Q: What does r2SCAN+rVV10 fit to orders, Monte Carlo give for perovskite potassium trifluoronickelate (transition: Néel)?
A: The Néel temperature TN from a fit to the energies of magnetic orderings is 318 K.
In experiments on it, the Néel temperature is 253.5 K (perovskite).

Task: estimate the r2SCAN+U+rVV10 fit to orders, Monte Carlo result for LiTl2FeCl6 (P4/mbm) (transition: Néel).
Answer: Néel temperature TN from a fit to the energies of magnetic orderings 225 K

Q: What does r2SCAN+U fit to orders, Monte Carlo give for monoclinic CoCrF6 (P2_1/c) (transition: Néel)?
A: The Néel temperature TN from a fit to the energies of magnetic orderings is 229 K.

Task: estimate the r2SCAN+U fit to orders, Monte Carlo result for tetragonal CrVWO6 (P4_2nm) (transition: Néel).
Answer: Néel temperature TN from a fit to the energies of magnetic orderings 90 K